MS0 run on MgBeGe2P4 (No. 82) finished: V/N = 19.6 Å^3/atom